DFT results

Q: What does DFT-r2SCAN give for an O atom (bonded to 2 Ga and 2 Zn; 2.64 Å from the defect) at interstitial H (charge -1; as H on metal; nearest metals Zn at 1.7 Å, Zn at 1.9 Å, In at 2.3 Å, Ga at 2.4 Å and Zn at 3.1 Å) in amorphous InGaZnO_x (In/Ga/Zn molar ratio 5/1/3) (remark: such values missed their lab check; a learned potential made the glass; usually not the lowest form at this charge)?
A: The ¹⁷O quadrupole coupling constant (C_Q) is 2.97 MHz and the η (EFG) is 0.17.

Q: What does HSE06 ΔSCF on r2SCAN+rVV10 geometries give for a surface Ti atom (bonded to 6 O; 1.5 Å below the adsorbate-free surface's top heavy atom) beside intact adsorbed SiH2Cl2 on TiO2(001) (anatase, hydroxylated, terminal OH at 4.7 nm⁻²) (adsorbate coverage of 0.78 per nm²) (remark: its lab check passed, but had no case like this; the real surface's full reconstruction is left out; partly dissociated, with a bond stretched by over 18%; its calibration, in a metal, may not carry over; less sure for a transition metal in a compound)?
A: The Ti 2p3/2 BE (vs. E_vac of the adsorbate-free surface, one-point calibration to experiment) is 463.64 eV.